a short-circuited metal-insulator-metal stack (metal: Pt(111), insulator: wurtzite AlN(0001)) (8 cation planes thick, fcc Pt strained to fit the film, abrupt single-domain model, with 1/3 H added for each outermost cation at its top interface, polarized away from the top interface, at the interface that the polarization points away from) was studied in r²SCAN+rVV10 (remark: not checked against measurements; an electrode reconstructed), where its areal density of N-H bonds equals 4.0 per nm², its shortest length of N-H bonds equals 1.04 Å and its mean length of N-H bonds equals 1.04 Å.